| Compound | Space group | Functional | Remark | Formation energy referenced to the Fm-3m phases of AgCl and AgI [meV per atom] |
|---|---|---|---|---|
| cubic ordered AgI0.25Cl0.75 | Pm-3m | vdW-DF-cx | doubtful: it includes the strain energy of another functional's geometry | 16.70 |
| tetragonal ordered AgI0.5Cl0.5 | P4/mmm | RPA@r²SCAN | doubtful: the cell and its end members may not have kept one structure | 26.59 |